DFT results

At the r2SCAN+rVV10 level, the band of the rock of CH3 bonded to N (the 2nd highest in wavenumber of 3 such; 2 modes per cell) at the reacting site after the step O-SiMe3* + ZrCp(NMe2)3 → O-Zr(C5H5)(NMe2)2* + SiMe3(NMe2) (earlier: SiMe3(NMe2) binds at O-H and loses NMe2 as HNMe2) on hydroxylated (101) face of α-cristobalite SiO2 with 4.9 OH nm⁻² present as single silanols (simulation cell of 1.6 nm²) (remark: such values missed their lab check in r2SCAN+rVV10; the product may have lower forms) shows an intensity-weighted average harmonic wavenumber of 1157 cm-1 and a harmonic frequency with H replaced by D of 933 cm-1.

At the r2SCAN+rVV10 level, the band of the symmetric Mo-C stretch of CH bonded to two C and Mo (mixed with the symmetric Mo-C stretch of CH bonded to two C and two Mo; one mode per cell) at the reacting site after the step C5H5* → C5H4* + H* (earlier: Cp is adsorbed alone) on bare Mo(110) (1.1 nm² cell) (remark: such values missed their lab check in r2SCAN+rVV10; the product may have lower forms) shows a harmonic frequency of 354 cm-1 and a harmonic frequency with H replaced by D of 341 cm-1.

At the rev-vdW-DF2 level, the band of the Si-H stretch of SiH bonded to three Si (the higher in wavenumber of 2 such; one mode per cell) at the reacting site after the step H2O(g) → OH* + H* (at two bonded surface atoms (bare Si and bare Si)) on Si(110) covered with hydrogen except at the reacting site (simulation cell of 1.3 nm²) (remark: the product may have lower forms) shows a harmonic frequency of 2069 cm-1.

According to r²SCAN, As on N's site next to B on Ga's site in wurtzite GaN (space group P63mc) (charge +2, C1 symmetry, local vibrational mode: the highest of 8) has a harmonic vibrational frequency of 922 cm-1 and a harmonic vibrational frequency with the defect's ¹¹B replaced by ¹⁰B of 950 cm-1.

At the PBEsol level, the band of the C-H stretch of CH3 bonded to C (the higher in wavenumber of 2 such; one mode per cell) at the reacting site after the step ZnEt2 → ZnEt* + Et* on Ru(0001) with a (2×2) O adlayer at quarter-monolayer coverage in hcp hollows (simulation cell of 1.0 nm²) (remark: such values missed their lab check in r2SCAN+rVV10; the product may have lower forms) shows a harmonic frequency of 2936 cm-1.

At the r2SCAN+rVV10 level, the band of the antisymmetric C-H stretch of CH2 bonded to C and Si (mixed with the antisymmetric C-H stretch of CH2 bonded to two C; one mode per cell) at the reacting site after the step O-H* + Si(nPr)Cl3 → O-Si(nPr)Cl2* + HCl on hydroxylated m-HfO2(-111) (2.3 terminal OH and 2.3 μ-OH per nm²) (simulation cell of 1.3 nm²) (remark: such values missed their lab check in r2SCAN+rVV10; the product may have lower forms) shows a harmonic frequency of 3060 cm-1, a Morse estimate of the anharmonic vibrational wave number of 2930 cm-1 and a harmonic frequency with H replaced by D of 2267 cm-1.

According to HSE06 at r2SCAN's lattice, the point defect O_{P} in zinc blende GaP (charge 0, C3v symmetry, local vibrational mode: the only one, 2-fold degenerate) (remark: may lie within the host's longitudinal optical band) has a vibrational wavenumber in the harmonic approximation using a cell with 64 sites and a single k point of 400 cm-1.

At the rev-vdW-DF2 level, the band of the Ga-O stretch of O bonded to Ga and Mo (mixed with the Mo-O stretch of O bonded to Ga and Mo; one mode per cell) at the reacting site before the step O-MoO2Cl* + H2O → O-MoO2(OH)* + HCl (earlier: MoO2Cl2 binds at O-H and loses Cl as HCl) on amorphous InGaZnO4 with 6.9 OH per nm² (1.2 nm² cell) (remark: such values missed their lab check in r2SCAN+rVV10; one small patch, and a learned potential made the glass; less sure, as it couples to atoms that were held) shows a harmonic frequency of 463 cm-1.

According to r²SCAN, the C_{N}–V_{N} complex in wurtzite AlN (charge +1, Cs symmetry, local vibrational mode: the only one, mainly a stretch of Al-C) (remark: may lie within the host's longitudinal optical band) has a harmonic vibrational frequency of 920 cm-1.

At the PBEsol at r2SCAN's lattice level, the Al_{La}–Y_{La} complex in hexagonal La2O3 (space group No. 164) (charge 0, C1 but nearly Cs symmetry, local vibrational mode: the 3rd highest of 4) (remark: its lab check passed, but had no case like this) shows a harmonic vibrational frequency of 630 cm-1.

According to r2SCAN+rVV10, the band of the bend of IrH bonded to 9 Ir (the higher in wavenumber of 2 such; one mode per cell) at the reacting site before the step Me* + H* → CH4 (earlier: CH4 dissociates at a bond to H) on clean Ir(111) surface (simulation cell of 1.0 nm²) (remark: such values missed their lab check in r2SCAN+rVV10) has a harmonic frequency of 460 cm-1 and a harmonic frequency with H replaced by D of 327 cm-1.

At the PBEsol level, the band of the rock of CH3 bonded to N (mixed with the antisymmetric deformation of CH3 bonded to N; the highest in wavenumber of 3 such; 3 modes per cell) at the reacting site after the step Ge-H* + Hf(NMe2)4 → Ge-Hf(NMe2)3* + HNMe2 on H-terminated Ge(111) (one H per surface Ge atom) (simulation cell of 1.2 nm²) (remark: the product may have lower forms) shows an intensity-weighted average harmonic wavenumber of 1246 cm-1.